First-principles data

| compound | symmetry | case | method | remark | result | measured |
|---|---|---|---|---|---|---|
| Pt3S2Se4 | No. 164 | Bi_Pt (next to 6 Se), sublattice concentration 1/12 | PBE | - | average DOS within approximately ±0.4 eV of the Fermi level 0.228 states/eV per atom | - |
| TiTaRu2 | No. 51 | - | MACE-MPA-0 (machine-learned potential) | - | volume 15 Å³/atom | - |
| TaMo (100) | No. 65 | thickness t = 11.3 Å | PBEsol | doubtful: it includes the strain energy of another functional's geometry | surface energy 3.5 J m-2 | - |
| WMo2Si6 (001) | No. 21 | thickness t = 13.2 Å | PW91 | - | work function φ 4.2 eV | - |
| ordered BiSbSe0.5Te2.5 | No. 10 | 2D form, layer number N = 1 | HSE06 | - | E_vac − E_CBM 4.3 eV | - |
| CsGeBr2Cl | Cm | - | PET-OMat-S (machine-learned potential) | - | incompressibility 8 GPa | - |
| CaLaAlO4 (100) | No. 107 | thickness t = 7.4 Å | r2SCAN | - | calculated direct band gap 3.755 eV | - |
| AuCu3OS (11-20) | No. 160 | thickness t = 6.6 Å | PBE | - | E_vac − E_CBM 4.2 eV | - |
| ordered W0.5Mo0.5 (100) | No. 65 | thickness t = 7.9 Å | PBEsol | - | surface energy 4.1 J m-2 | - |
| ordered W0.5Mo0.5O3 | No. 38 | 2D form, 2-layer | LDA | doubtful | work function φ 9.0 eV | - |
| trigonal Se | P3221 | Bi substituting for Se, 11.1% Bi | LDA | - | calculated max. energy gap near E_F 0.381 eV; calculated E_gap (HOMO-LUMO) 0.000 eV | undoped Se (hexagonal (grey, metallic), P3121): band gap = 1.79 eV (300 K) |
| NaAlSi (100) | No. 129 | thickness t = 6.1 Å | AM05 | - | average DOS within approximately ±0.2 eV of the Fermi level 0.286 states/eV per atom | - |
| gamma-gallium(II) selenide | - | neutral Se_Ga (site 1 of 2), biaxially strained by +2% in the (0001) plane, cell of 28 atoms | PBE+D3(BJ) | - | mean outward relaxation of the nearest neighbours around the defect 0.201 Å; largest displacement of a host atom 0.465 Å | - |
| monoclinic HfO2 | P21/c | (001) surface, 7.9 Å film | LDA | - | IP 7.5 eV | - |
| LiNbO3-type lithium tantalate | - | neutral v_O, 40-atom cell, μ_i = μ_i(pure element) | PBE | - | formation energy 6.4 eV | - |
| PdNi3 | No. 11 | - | SevenNet-l3i5 (machine-learned potential) | without LO-TO splitting | highest Γ-point phonon frequency 257 cm^-1 | - |
| ordered W0.25Mo0.75S2 | No. 8 | 2D form, layer number N = 1 | PET-OMat-S+D3(BJ) (machine-learned potential) | - | E_f -0.9 eV atom⁻¹ | - |
| AgAl | Pm | Si substituting for Al (site 2 of 4), 1 in 16 | MACE-MPA-0 (machine-learned potential) | - | ΔE_sub 0.6 eV | - |
| LuGaO3 | No. 155 | - | PBE+D3(BJ) | - | calculated energy band gap 2.8 eV | - |
| Si4CGe3 | No. 38 | P_C, sublattice concentration 1/4 | optB88-vdW | doubtful: it includes the strain energy of another functional's geometry | ΔE_sub -2.5 eV | - |
| BaAg2SnSe4 | No. 23 | - | PBE | doubtful | calculated max. energy gap near E_F 0.517 eV | band gap = 1.42 eV (orthorhombic) |
| WGeSi | No. 72 | - | r2SCAN | - | average DOS within approximately ±0.4 eV of the Fermi level 0.158 states/eV per atom | - |
| Ca3PbF8 | No. 123 | neutral v_Ca (site 2 of 2), 24-atom cell, μ_i = μ_i(pure element) | AM05 | doubtful: it includes the strain energy of another functional's geometry | formation energy 11.7 eV | - |
| Al2ZrO5 | No. 63 | - | HSE06@PBE | - | calculated energy band gap 6.8 eV | - |
| silver(II,III) oxide (010) | No. 14 | thickness t = 13.8 Å | PBE+D3(BJ) | - | average DOS within approximately ±0.2 eV of the Fermi level 0.579 states/eV per atom | - |
| CoNiSi4 (11-20) | No. 166 | thickness t = 7.5 Å | PBEsol | - | work function φ 5.0 eV | - |
| TiV2MoO10 | No. 99 | - | PBE | - | E_f -2.4 eV atom⁻¹ | - |
| ordered GaP0.5As0.5 (11-20) | No. 156 | thickness t = 5.9 Å | PBE+D3(BJ) | - | E_vac − E_CBM 4.5 eV | - |
| 2H-tungsten telluride | - | - | rVV10 | - | effective mass of electrons 0.45 m_e | - |
| Ti2MoSi6 | C222 | (001) surface, 19.4 Å film | PBEsol | - | average nearest-neighbor distance 2.538 Å; geometric slab thickness excluding atomic radii 17.37 Å; shortest nearest-neighbor distance 2.521 Å | - |
| 1T-hafnium diselenide | No. 164 | 2D form, 2-layer | HSE06@PBE | - | E_vac − E_CBM 4.7 eV | - |
| MgLiBi (110) | No. 216 | thickness t = 4.6 Å | rSCAN | doubtful: the cells may differ in a second way, such as a distortion that only some of them made, so their differences needn't come from the stated change | E_vac − E_CBM 3.1 eV | - |